Calculated properties

Within DFT (PBEsol), rhombohedral diyttrium triselenide (R-3, #148) is found to have an orientationally averaged effective hole mass (harmonic average) of 0.426 mₑ.